ZnF2(110), ligand transfer F* + AlCl(CH3)2 → CH3* + AlFCl(CH3), which hands CH3 to a top Zn atom (originally bonded to 5 F; already with 1 CH3 in place of as many F), 1.65 nm² cell by r2SCAN+rVV10 (remark: this method missed its lab check on barriers; a higher saddle may lie on the way; a lower path may exist; the barrier may be largely the molecule's release from another site) -> intrinsic barrier from the adsorbed state 1.46 eV, energy of the TS referenced to the separated reactants -0.76 eV, reverse barrier from the adsorbed products 0.55 eV
a-SiOCN (11 at.% H, Si40O40N18C10H14 supercell), reaction Si-C + CH3OH → Si-OCH3 + H-C of one molecule with one Si-C bond, at the bond with the lowest TS energy found by PBE0-D3(BJ) on r2SCAN+rVV10 geometries (remark: barely checked against measurements; the glass is a bond-switching model; probably about 0.2 eV too low, to judge by coupled cluster on molecules) -> barrier to reaction from the molecule's energetically most favourable state beside the bond 0.12 eV
α-cristobalite SiO2(101) with 4.9 single silanols per nm², reaction O-Cu(acac)* + H2O → O-Cu(OH)* + Hacac (co-reactant's ligand exchange; following O-H* + Cu(acac)2 → O-Cu(acac)* + Hacac; the grafted Cu is bonded to one O of the surface), 1.63 nm² cell by RPBE//r2SCAN+rVV10 (remark: r2SCAN+rVV10 missed its lab check on barriers; a higher saddle may lie on the way; the saddle may be that of another motion) -> forward reaction barrier from the adsorbed state 0.96 eV, apparent barrier referenced to separated reactants 0.71 eV, reverse barrier from the adsorbed products 0.10 eV, overall energy barrier including desorption (largest rise from any state to a later one) 0.96 eV
Ge(111) with one H on each top Ge atom, etch step (*Ge)2GeI2 + I2(g) → (*Ge)GeI3 + *GeI (I2 breaking the Ge-Ge back bond; once the site has reacted with 1 HI), lateral cell area of 1.25 nm² by rev-vdW-DF2//r2SCAN+rVV10 (remark: r2SCAN+rVV10 missed its lab check on barriers; a lower path may exist; other bonds change too) -> intrinsic barrier from the adsorbed state 1.19 eV, energy of the TS referenced to the separated reactants 0.56 eV, overall activation barrier (maximum energy increase from any state to a subsequent one) 1.19 eV
otherwise hydrogen-covered silicon (110) surface, reaction F* + H* → HF(g) (recombinative desorption) at two top atoms that face each other across a trough (Si-F and Si-H), 1.25 nm² slab cell by rev-vdW-DF2//r2SCAN+rVV10 (remark: r2SCAN+rVV10 missed its lab check on barriers; a spin crossing wasn't calculated; no saddle was found) -> activation energy barrier (Ea) 3.22 eV, overall energy barrier including desorption (largest rise from any state to a later one) 3.22 eV
otherwise clean pseudomorphic Si0.5Ge0.5(001)-2×1 on Si (−2.0% in-plane strain), reaction SiHCl* → SiCl* + H* (decomposition of an adsorbed fragment; the group's H moves to a surface Ge atom that is bonded to its site) bridging neighbouring atoms of two dimers in one row (Si and Si), 2.36 nm² slab cell by r2SCAN+rVV10 (remark: this method missed its lab check on barriers; one random arrangement of the alloy; the reference surface relaxed to a lower form) -> activation energy barrier (Ea) 0.98 eV, reverse barrier 0.74 eV
otherwise bare InN(10-10), reaction GaCl3(g) + NH2* → NH(GaCl2)* + HCl(g) (exchange with a surface group; the two bonds swap partners) at a surface In atom, neighbouring N site occupied by H, cell area 1.61 nm² by r2SCAN+rVV10 (remark: not checked against measurements; a lower path may exist; no saddle was found; the surface rearranged as it relaxed) -> forward reaction barrier from the adsorbed state 3.98 eV
clean Si0.75Ge0.25(001)-(2×1) surface, pseudomorphically strained to Si (−1.0% strain), reaction Se (adatom) + Si (top layer) → Se (top layer) + Si (adatom) (an adatom's exchange into the top layer), 2.36 nm² slab cell by rev-vdW-DF2//r2SCAN+rVV10 (remark: not checked against measurements; a bare dimer is flat rather than buckled in some state; one random arrangement of the alloy) -> activation barrier, largest rise from a minimum to a saddle 1.58 eV, back-reaction barrier (largest minimum-to-saddle climb) 1.33 eV
H-free amorphous silicon oxycarbide with 9 at.% C (Si42C10O64 model), reaction Si-O + CH3OH → Si-OCH3 + H-O of one molecule with one Si-O bond, arithmetic mean across 3 typical bonds by r2SCAN on r2SCAN+rVV10 geometries (remark: barely checked against measurements; the glass is a bond-switching model; probably about 0.2 eV too low, to judge by coupled cluster on molecules; at some sites it includes the molecule's move from another atom, where it may react more easily) -> barrier to reaction from the molecule's energetically most favourable state beside the bond 2.30 eV
H-covered Ge(001)-2×1, reaction Si3H8(g) + H* → Si2H5* + SiH4(g) (exchange with a surface group; the molecule's Si atom gives one of its own H atoms to the leaving group, and takes the surface's) at a surface Sn atom next to Ge, 2.56 nm² slab cell by ωB97M-V//r2SCAN+rVV10 (remark: not checked against measurements; a lower path may exist) -> forward reaction barrier from the adsorbed state 1.75 eV, apparent barrier referenced to separated reactants 1.14 eV, reverse barrier from the adsorbed products 2.02 eV, overall energy barrier including desorption (largest rise from any state to a later one) 1.75 eV
wurtzite ZnO(10-10) surface, hydroxylated to 3.0 terminal OH nm⁻² and 3.0 bridging OH nm⁻², with 3.0 H2O nm⁻², reaction O-H* + MgCp2 → O-Mg(C5H5)* + CpH (first ligand exchange), 1.34 nm² slab cell by HSE06-D3(BJ)//r2SCAN+rVV10 (remark: r2SCAN+rVV10 missed its lab check on barriers; a higher saddle may lie on the way; other bonds change too) -> forward reaction barrier from the adsorbed state 0.53 eV, apparent barrier referenced to separated reactants -0.89 eV, reverse barrier from the adsorbed products 0.84 eV, overall energy barrier including desorption (largest rise from any state to a later one) 0.64 eV
otherwise clean In0.25Ga0.75N(10-10), reaction NH3(g) + CH3* → NH2* + CH4(g) (exchange with a surface group; the molecule's H atom bonds to the surface group's C atom, and the rest of the molecule stays on the surface) at a surface Ga atom, a neighbouring N bears H, 1.39 nm² cell by r2SCAN+rVV10 (remark: not checked against measurements; a higher saddle may lie on the way; one random arrangement of the alloy; the barrier may be largely the molecule's release from another site; the saddle covers only a later part of the step) -> forward reaction barrier from the adsorbed state 1.53 eV, apparent barrier referenced to separated reactants -0.06 eV
amorphous As2Se3, reaction As-Se + HCl → As-Cl + H-Se of one molecule with one As-Se bond, mean over 3 typical bonds by PBE0-D3(BJ) on r2SCAN+rVV10 geometries (remark: barely checked against measurements; a learned potential made the glass; probably about 0.2 eV too low, to judge by coupled cluster on molecules; many such bonds gave no path; at some sites a higher saddle may lie on the way) -> barrier to reaction from the molecule's energetically most favourable state beside the bond 0.70 eV
β-Si3N4(0001) slab capped with 6.0 NH2/nm² and 6.0 NH/nm², etch step (*N)2(*NH)Sn(NH2) + HF(g) + H2O(g) → (*N)2(*NH)SnF + H2O(g) + NH3(g) (HF replacing NH2, with H2O as the proton's relay; Sn in place of the reacting Si atom), periodic slab with a lateral area of 1.50 nm² by RPBE//r2SCAN+rVV10 (remark: r2SCAN+rVV10 missed its lab check on barriers; a proton is already shared or passed in the adsorbed state) -> ΔE‡ relative to the adsorbed reactants 0.38 eV
amorphous HfF4, ligand transfer F* + SiBr4 → Br* + SiFBr3, which hands Br to a top Hf atom (originally bonded to 6 F), 1.39 nm² cell by ωB97M-V//r2SCAN+rVV10 (remark: r2SCAN+rVV10 missed its lab check on barriers; one site of one small amorphous model) -> intrinsic barrier from the adsorbed state 0.82 eV, energy of the TS referenced to the separated reactants 0.15 eV, reverse barrier from the adsorbed products 1.02 eV, overall barrier including desorption (largest rise from any state to a later one) 0.82 eV
otherwise clean GaAs(001) with the β2(2×4) reconstruction, reaction AsHC(CH3)3* → AsH* + H* + CH2C(CH3)2(g) (β-hydride elimination; the group's β H atom goes to a surface Ga atom that is two bonds from its site) at a threefold atom at the trench's edge and the dimer atom that it bears (Ga-AsHC(CH3)3 and As-H), 2.55 nm² slab cell by rev-vdW-DF2//r2SCAN+rVV10 (remark: not checked against measurements; a lower path may exist; the reference surface relaxed to a lower form) -> activation energy barrier (Ea) 2.50 eV, reverse activation barrier with an intermediate as starting state 1.14 eV
hydroxylated α-Al2O3(0001), with 15.3 bridging OH per nm², reaction O-H* + O-Zn(OH)* → (O)2Zn* + H2O (condensation; following O-H* + ZnMe2 → O-ZnMe* + CH4 and then O-ZnMe* + H2O → O-Zn(OH)* + CH4; the grafted Zn is bonded to one O and two OH of the surface), 1.37 nm² cell by rev-vdW-DF2//r2SCAN+rVV10 (remark: not checked against measurements) -> reaction barrier 1.00 eV, reverse barrier from the adsorbed products 0.10 eV
diamond (110) (H-terminated apart from the reacting site), reaction Cl* + H* → HCl(g) (recombinative desorption) at two bonded surface atoms (C-Cl and C-H), 1.07 nm² slab cell by HSE06-D3(BJ)//r2SCAN+rVV10 (remark: r2SCAN+rVV10 missed its lab check on barriers; a higher saddle may lie on the way; the saddle may be that of another motion) -> activation energy barrier (Ea) 2.44 eV, reverse barrier from the adsorbed products 0.05 eV, overall energy barrier including desorption (largest rise from any state to a later one) 2.58 eV
otherwise clean InSb(110), reaction C2H5* + H* → C2H6(g) (recombinative desorption) at two bonded surface atoms (In-C2H5 and Sb-H), 1.80 nm² cell by r2SCAN+rVV10 (remark: this method missed its lab check on barriers) -> activation energy barrier (Ea) 1.22 eV, reverse barrier from the adsorbed products 2.19 eV
otherwise bare AlSb(110), reaction AsH3(g) + Cl* → AsH2* + HCl(g) (exchange with a surface group; the molecule's H atom bonds to the surface group's Cl atom, and the rest of the molecule stays on the surface) at a surface Al atom, neighbouring Sb site occupied by H, cell area 1.61 nm² by ωB97M-V//r2SCAN+rVV10 (remark: not checked against measurements; a lower path may exist; no saddle was found; the barrier may be largely the molecule's release from another site) -> forward reaction barrier from the adsorbed state 2.26 eV
otherwise bare GaN(11-20) surface, reaction NH3(g) + Cl* → NH2* + HCl(g) (exchange with a surface group; the molecule's H atom bonds to the surface group's Cl atom, and the rest of the molecule stays on the surface) at a surface Ga atom, with H bonded to a neighboring N, cell area 1.14 nm² by RPBE//r2SCAN+rVV10 (remark: not checked against measurements; no saddle was found; the barrier may be largely the molecule's release from another site) -> barrier height ΔE‡ referenced to the adsorbed reactant state 2.15 eV
hydroxylated β-Ga2O3(010), with 5.8 terminal OH and 5.8 bridging OH per nm², reaction O-GaMe2* + O → O-GaOMe* + Me (ligand's substitution by a radical; following O-H* + GaMe3 → O-GaMe2* + CH4; the grafted Ga is bonded to one O and one OH of the surface), 1.37 nm² cell by rev-vdW-DF2//r2SCAN+rVV10 (remark: not checked against measurements; a lower path may exist) -> forward reaction barrier from the adsorbed state 0.35 eV, apparent barrier referenced to separated reactants -0.33 eV
fluorinated anatase TiO2(001) slab, terminal F density 4.7 nm⁻², etch step *TiF + *O + HF(g) + HF(g) → *TiF-F + *O-H + HF(g) (HF splitting its H-F bond over TiF and O, with a second HF as the proton's relay), lateral cell area of 1.28 nm² by RPBE//r2SCAN+rVV10 (remark: not checked against measurements; a higher saddle may lie on the way; the saddle covers only a later part of the step) -> barrier height above an intermediate 0.48 eV, energy of the TS referenced to the separated reactants 0.13 eV, overall barrier including desorption (largest rise from any state to a later one) 0.48 eV
3C-SiC(001)-2×1 with H on all other surface sites, reaction SiH2Cl2(g) → SiHCl2* + H* (dissociative adsorption) at the two atoms of one dimer (bare Si and bare Si), 1.52 nm² slab cell by HSE06-D3(BJ)//r2SCAN+rVV10 (remark: r2SCAN+rVV10 missed its lab check on barriers; a barrierless path may exist) -> forward reaction barrier from the adsorbed state 0.08 eV, apparent barrier referenced to separated reactants -0.66 eV, reverse barrier 2.82 eV, effective energy barrier (largest climb from any state to any later state on the path) 0.08 eV
uncovered amorphous HfO2 surface, ligand transfer O* + Htfac → O-H* + tfac* (tfac = trifluoroacetylacetonate), which hands tfac to a top Hf atom (originally bonded to 5 O), lateral cell area of 1.19 nm² by r2SCAN+rVV10 (remark: not checked against measurements; a higher saddle may lie on the way; no saddle was found; one patch of a glass that a learned potential made; the barrier from the intact adsorbed state is unknown) -> energy barrier from the start of the reaction path 0.00 eV
Ta(110) with a terrace F coverage of 0.8 nm⁻², etch step *TaOF + *F → TaOF2(g) (the Ta is an adatom, and takes F from the terrace), lateral cell area of 1.23 nm² by RPBE//r2SCAN+rVV10 (remark: not checked against measurements; a higher saddle may lie on the way; its electronic state is in doubt) -> forward activation energy 0.73 eV
uncovered amorphous InGaZnO4 surface, etch step CHF3(g) → CHF2 (on 1 O) + F (on 1 Ga), with the surface's O-Ga parted (CHF3 breaking its C-F bond), lateral cell area of 1.16 nm² by rev-vdW-DF2//r2SCAN+rVV10 (remark: not checked against measurements; a lower path may exist; one patch of a glass that a learned potential made) -> intrinsic barrier from the adsorbed state 1.85 eV, energy of the TS referenced to the separated reactants 1.30 eV, reverse barrier 2.96 eV
adsorbate-free Cu2O(111), etch step CH2F2(g) → CH2F (on 1 Cu) + F (on 1 Cu), with the surface's Cu-Cu and Cu-Cu formed (CH2F2 breaking its C-F bond), periodic slab with a lateral area of 1.24 nm² by HSE06-D3(BJ)//r2SCAN+rVV10 (remark: not checked against measurements; a higher saddle may lie on the way; the saddle covers only a later part of the step; the surface is metastable, as it has a lower form) -> ΔE‡ relative to the adsorbed reactants 1.73 eV, ΔE‡ measured from the separated reactants 1.36 eV, overall reaction barrier, taken as the greatest climb from any state to one after it 1.73 eV
non-crystalline Ta2O5, reaction Ta-O + CH3OH → Ta-OCH3 + H-O of one molecule with one Ta-O bond, a single typical 2.03 Å bond between the attacked Ta (bound to 6 O) and the leaving O (bound to 3 Ta, angles to the bond 130° and 135°) by PBE0-D3(BJ) on r2SCAN+rVV10 geometries (remark: barely checked against measurements; a learned potential made the glass; other bonds change too; probably about 0.2 eV too low, to judge by coupled cluster on molecules; the search is unsure in glasses with a metal; includes the molecule's move from another atom, where it may react more easily; the attacked bond doesn't fully break) -> barrier to reaction from the molecule's energetically most favourable state beside the bond 1.89 eV
otherwise clean InAs(001) with the β2(2×4) reconstruction, reaction C2H5* + H* → C2H6(g) (recombinative desorption) at a threefold atom at the trench's edge and the dimer atom that it bears (In-C2H5 and As-H), 2.96 nm² slab cell by RPBE//r2SCAN+rVV10 (remark: r2SCAN+rVV10 missed its lab check on barriers; a higher saddle may lie on the way) -> activation energy barrier (Ea) 1.57 eV, reverse barrier from the adsorbed products 2.24 eV
non-crystalline La2Si2O7, reaction Si-O + HF → Si-F + H-O of one molecule with one Si-O bond, at one 1.61 Å bond between the attacked Si (bonded to 4 O) and the leaving O (bonded to 1 Si and 2 La, at 121° and 125° to the bond), selected for its low transition state by PBE0-D3(BJ) on r2SCAN+rVV10 geometries (remark: barely checked against measurements; a learned potential made the glass; other bonds change too; probably about 0.2 eV too low, to judge by coupled cluster on molecules; the search is unsure in glasses with a metal; includes the molecule's move from another atom, where it may react more easily; next to no barrier is left with zero-point energy; the attacked bond doesn't fully break) -> barrier to reaction from the molecule's energetically most favourable state beside the bond 0.04 eV
LaF3(0001) surface, ligand transfer F* + NbCl5 → Cl* + NbFCl4, which hands Cl to a top La atom (originally bonded to 9 F), lateral cell area of 1.33 nm² by r2SCAN+rVV10 (remark: this method missed its lab check on barriers; a higher saddle may lie on the way; a lower path may exist) -> intrinsic barrier from the adsorbed state 0.87 eV, energy of the TS referenced to the separated reactants -0.90 eV, reverse barrier from the adsorbed products 0.19 eV